Computed values

PBEsol ΔSCF on r2SCAN+rVV10 geometries run on F/a-Al2O3 at 7.2 F atoms nm⁻², C atom (bonded to H and 2 C) of intact adsorbed hexafluoroacetylacetone (enol), surface coverage 0.90 nm⁻² (remark: its lab check passed, but had no case like this; one small patch, and a learned potential made the glass; the surface is metastable, as it has a lower form; less sure, as electrons probably drifted into a level that the hole pulls down) finished: core-level C 1s binding energy (from the vacuum level of the adsorbate-free surface, calibrated to one measured line) = 291.84 eV
PBEsol + harmonic transition-state theory on rescaled r2SCAN geometries and vibrations run on V2N [P-31m], migration of the B interstitial, fast-diffusion direction, parallel to the (001) plane (remark: not checked against measurements; the lowest interstitial has a host atom off its site, which may take a high barrier to reach; in the undisturbed crystal it would dissolve less, bind to vacancies more strongly and perhaps move faster; one saddle of the network is mostly a move of host atoms, with an assumed prefactor) finished: log10 of the diffusivity in m²/s (100 °C) = -38.3, log10 of the diffusivity in m²/s (400 °C) = -24.0, log10 of the diffusivity in m²/s (800 °C) = -17.5, activation energy of diffusion (Arrhenius slope at 400 °C) = 2.36 eV, log10 of the diffusion prefactor D0 in m²/s (400 °C) = -6.4
PBEsol on HSE06 geometries run on Si2N2O [Cmc2_1], nearest-neighbor O_N–C_N pair, charge +1, spin 1/2, about C1 symmetry, nucleus: Si with 2 O at 1.59 to 1.78 Å, 1 N at 1.69 Å and 1 C at 1.79 Å, 1.79 Å from the atom with the most spin (remark: the isotropic part lacks core polarization) finished: isotropic ²⁹Si hyperfine coupling a = 37.6 MHz, axial ²⁹Si hyperfine coupling b (A∥ = a + 2b) = -1.40 MHz
transition-state theory with Eckart tunneling on ωB97M-V//ωB97X-D3(BJ) run on gas-phase protolysis Ta((CH3)3CN)(N(CH3)2)3 + CH3OH → Ta((CH3)3CN)(N(CH3)2)2(CH3O) + HN(CH3)2 (remark: this method missed its lab check on rates; overstated, as the saddle lies below the reactants) finished: log10 of the rate constant in cm³ molecule⁻¹ s⁻¹ (100 °C, high-pressure limit) = -12.2, log10 of the rate constant in cm³ molecule⁻¹ s⁻¹ (200 °C, high-pressure limit) = -12.8, log10 of the rate constant in cm³ molecule⁻¹ s⁻¹ (300 °C, high-pressure limit) = -13.1, log10 of the rate constant in cm³ molecule⁻¹ s⁻¹ (400 °C, high-pressure limit) = -13.3
rev-vdW-DF2 run on α-cristobalite SiO2(101) surface with 4.9 single silanol groups per nm², band of the Si-O stretch of OH bonded to Si (mixed with the motion of the slab's own bonds; the higher in wavenumber of 2 such; one mode per cell) at the reacting site after the step Ge-O-H* + HfCl4 → Ge-O-HfCl3* + HCl (earlier: GeCl4 binds at O-H and loses Cl as HCl, then H2O replaces the grafted group's Cl with OH, releasing HCl (three times)), A_cell = 1.6 nm² (remark: not checked against measurements; the product may have lower forms) finished: infrared intensity (per cell, field normal to the surface) = 63 km/mol
HSE06 on r2SCAN geometries run on GaAs [F-43m], Ga on As's site at the As core of the perfect 60° dislocation, Burgers vector 1/2⟨110⟩, line along ⟨110⟩, glide plane (111), core structure: glide set, with a 5/7 ring and a single period, one defect per 16.0 Å of line (remark: not checked against measurements) finished: transition level above the bulk valence band (-1/-2, in the bulk) = 0.73 eV
r2SCAN on HSE06 geometries run on ordered Hf0.5Zr0.5O2 [Pc], nearest-neighbor W_Hf–La_Zr pair, polar orthorhombic phase, Hf and Zr in alternate (001) planes, charge 0, spin 1/2, about C1 symmetry, nucleus: W with 7 O at 1.85 to 2.28 Å, part of the defect and with the most spin (remark: transition-metal guests' couplings missed their lab check; the orbital term is left out, and may be large; the isotropic part lacks core polarization; in a test radical the isotropic part was over 25% off the all-electron value) finished: axial ¹⁸³W hyperfine coupling b (A∥ = a + 2b) = -30.8 MHz
r2SCAN+rVV10 run on ordered GeSe0.75S0.25 [P-1], Sr_Ge, ordered alloy, Wyckoff 2i, site coordination 1 S + 2 Se, d_avg = 2.53 Å finished: distance from the Sr atom to its nearest neighbour, S (charge 0) = 2.98 Å, displacement of the Sr atom from the lattice site (charge 0) = 0.57 Å
PBEsol ΔSCF on r2SCAN+rVV10 geometries run on bare Co(0001) surface, surface Co atom (bonded to 9 Co, and to Si of the adsorbate; 0.1 Å below the adsorbate-free surface's top heavy atom; one of 3 alike) beside reacted SiBr4 (split into BrSi (on Co) and 3 × Br (on Co)), surface coverage 1.19 nm⁻² (remark: its lab check passed, but had no case like this; other products may be lower; about the mean of a spin-split line) finished: core-level Co 2p3/2 binding-energy shift (relative to the substrate's own line) = -0.05 eV
optB88-vdW//rev-vdW-DF2 run on reaction Si3H8* → SiH3SiH2* + SiH3* on Ru/Si-terminated CsCl-type RuSi(110) precovered with 6.2 CO per nm², lateral cell area: 0.97 nm² (remark: not checked against measurements; it may split as it lands) finished: reaction energy (each species adsorbed separately) = -1.04 eV
r2SCAN meta-GGA run on CuAu-type In0.5Ga0.5As, nearest-neighbor H_i–Be_Ga pair, In and Ga in alternate (001) planes (the real alloy is mostly random), charge 0, Cs symmetry, local vibrational mode: the highest of 6, mainly a stretch of As-H (remark: the cell may be too small) finished: isotope shift of the harmonic wavenumber (D in place of the defect's H) = -587.1 cm-1, harmonic H/D wavenumber ratio (D in place of the defect's H) = 1.405
HSE06-D3(BJ)//r2SCAN+rVV10 run on Si(100)-(2×1), with one H on each dimer atom, etch step (*Si)2(*SiH)SiH + HCl(g) → (*Si)2SiHCl + *SiH2 (HCl breaking the Si-Si dimer bond; doped with P; P in place of a subsurface Si, two bonds from the site), 1.18 nm² cell (remark: not checked against measurements; a state is metallic, and so sensitive to the k-mesh; its electronic state is in doubt) finished: adsorption energy before reaction (negative if bound) = -0.24 eV
r2SCAN on r2SCAN+rVV10 geometries run on unsupported 8-cation-layer (011) slab cleaved from ferroelectric o-ZrO2 (Pca21), polar axis along c, 1 HF adsorbed on each surface per 38 Å² cell (remark: not checked against measurements; includes the effect of the field from its faces' net charge; the bare film is only metastable; it may have no barrier to the lower form; only metastable) finished: energy change from the bare film (per HF taken up, negative if favorable) = -2.468 eV
r2SCAN+rVV10 on rescaled rev-vdW-DF2 geometries run on Si-terminated ZrSi2(021) with one Zr atom 4.3 Å below the surface replaced by Zn, in the c < a < b setting (remark: the same calculation in rev-vdW-DF2 missed its lab check on pure metals; not fully relaxed) finished: substitution energy (Zn taken from solid Zn, Zr returned to solid Zr) = 4.66 eV, segregation energy (from the like site 4.6 Å deep, negative if this site is favored) = 0.41 eV
r2SCAN ΔSCF on r2SCAN+rVV10 geometries run on bare Ru(0001) surface, C atom (bonded to O and 2 C, and to Ru of the surface; one of 2 alike) of intact adsorbed acetylacetone (enol), surface coverage 0.99 nm⁻² (remark: not checked against measurements) finished: core-level C 1s binding-energy shift (relative to C bonded to O and 2 C in gaseous Hacac, C-O 1.25 Å, C-C 1.43 to 1.50 Å, after adding the adsorbate-free surface's work function) = -1.83 eV, initial-state part of the C 1s shift (relative to C bonded to O and 2 C in gaseous Hacac, C-O 1.25 Å, C-C 1.43 to 1.50 Å, after adding the adsorbate-free surface's work function) = 1.42 eV, final-state (screening) part of the C 1s shift (relative to C bonded to O and 2 C in gaseous Hacac, C-O 1.25 Å, C-C 1.43 to 1.50 Å, after adding the adsorbate-free surface's work function) = -3.25 eV
HSE06 (partly with r2SCAN force constants) + T-matrix and Boltzmann transport run on wurtzite ZnO [P63mc], Au on Zn's site, charge +1, Au relaxed off the site, no free-carrier scattering, 1e20 defects/cm³, averaged over directions (remark: the same calculation in r2SCAN missed its lab check on dopants that give free carriers; the defect's scattering is probably a little low) finished: lattice thermal conductivity at 300 K (free paths limited by boundaries to 20 nm) = 8.57 W/(m K), lattice thermal conductivity at 300 K (free paths limited by boundaries to 100 nm) = 14.0 W/(m K), lattice thermal conductivity at 300 K (free paths limited by boundaries to 1000 nm) = 20.0 W/(m K)